First-principles data

1. (11-20) Ga<sub>2</sub>BSbAs<sub>2</sub> surface in P3m1, trigonal, 3.9 Å thick layer: PET-OMAD-S+D3(BJ) (machine-learned potential) surface energy 0.88 J/m2
2. (100) AgIn surface in C2/m, monoclinic, 9.6 Å thick layer: WC (remark: doubtful: it includes the strain energy of another functional's geometry) surface energy 0.73 J/m2
3. (001) C11b niobium disilicide surface, 12.3 Å thick layer: DFT-PBE (remark: doubtful: it includes the strain energy of another functional's geometry) surface energy 1.78 J/m2
4. (100) ordered PtGe<sub>0.5</sub>Si<sub>0.5</sub> surface in Pmma, orthorhombic, 5.0 Å thick layer: DFT-PBE surface energy 0.58 J/m2
5. ZnTe in P6422, (10-10) surface, 13.5 Å film: PBE+D3(BJ) (remark: doubtful: it includes the strain energy of another functional's geometry) surface energy 0.52 J/m2; vs observed: ZnTe (F-43m): surface energy 0.56 J/m² ((110) face, fracture energy, fracture experiments)
6. (010) ScZrGa<sub>2</sub>Ge<sub>2</sub> surface in Amm2, orthorhombic, 5.8 Å thick layer: DFT (r2SCAN) surface energy 1.25 J/m2
7. (110) ordered Hf<sub>0.5</sub>Ti<sub>0.5</sub>NiSn surface in Pmn2<sub>1</sub>, orthorhombic, 7.6 Å thick layer: DFT (r2SCAN) surface energy 2.21 J/m2
8. MoPt2 in Immm, (001) surface, 16.5 Å film: MEAM (force field) surface energy 2.65 J/m2
9. (100) Al<sub>3</sub>PAs<sub>2</sub> surface in I-4m2, tetragonal, 3.9 Å thick layer: DFT (LDA) surface energy 0.80 J/m2
10. (100) TiTaGe<sub>2</sub>Si<sub>2</sub> surface in C2, monoclinic, 4.3 Å thick layer: rev-vdW-DF2 (remark: doubtful: it includes the strain energy of another functional's geometry) surface energy 1.57 J/m2
11. In3Ga2P3As2 in R3m, (11-20) surface, 6.1 Å film: DFT (LDA) (remark: doubtful: it includes the strain energy of another functional's geometry) surface energy 0.78 J/m2
12. Cu (copper), (110) surface, 6.3 Å thick layer: DFT-PBE (remark: doubtful: it includes the strain energy of another functional's geometry) surface energy 1.51 J/m2; vs observed: Cu (Fm-3m): mean surface energy 1.7 J/m² (solid-vapor)
13. PdNiSi2 in P21/m, (010) surface, 6.8 Å film: DFT-PBE (remark: doubtful: it includes the strain energy of another functional's geometry) surface energy 1.58 J/m2
14. rock-salt CaSe in Fm-3m, (001) surface, 5.9 Å film: DFT-PBEsol surface energy 0.42 J/m2
15. (100) PbFBr surface in P4/nmm, tetragonal, 4.1 Å thick layer: DFT-PBEsol surface energy 0.18 J/m2
16. (110) NbCo<sub>2</sub>Al surface in P4/mmm, tetragonal, 7.9 Å thick layer: DFT (r2SCAN) (remark: doubtful: it includes the strain energy of another functional's geometry) surface energy 2.61 J/m2
17. (110) RuCoAl<sub>2</sub> surface in P4/mmm, tetragonal, 10.3 Å thick layer: PW91 (remark: doubtful: it includes the strain energy of another functional's geometry) surface energy 2.13 J/m2
18. (0001) hcp metallic silver surface in P6<sub>3</sub>/mmc, hexagonal, 7.1 Å thick layer: DFT (r2SCAN) (remark: doubtful: it includes the strain energy of another functional's geometry) surface energy 0.93 J/m2; vs observed: Ag (Fm-3m): mean surface energy 1.14 J/m²
19. PtNiCu2 in C2/m, (010) surface, 3.9 Å film: DFT-PBEsol surface energy 2.30 J/m2
20. (010) BaAg<sub>2</sub>SnS<sub>4</sub> surface in I222, orthorhombic, 3.6 Å thick layer: SevenNet-0 (machine-learned potential) surface energy 0.19 J/m2
21. (010)-oriented K5RbCl6 surface in C2/m, 20.0 Å film: DFT-PBEsol surface energy 0.28 J/m2
22. (11-20) Al<sub>2</sub>NP surface in P3m1, trigonal, 15.7 Å thick layer: PW91 (remark: doubtful: it includes the strain energy of another functional's geometry) surface energy 0.18 J/m2
23. (100) HfZrCu surface in I4mm, tetragonal, 9.5 Å thick layer: r2SCAN+SOC (remark: doubtful: it includes the strain energy of another functional's geometry) surface energy 2.13 J/m2
24. CoPtSi4 in R-3m, (11-20) surface, 5.9 Å film: DFT-PBE surface energy 1.37 J/m2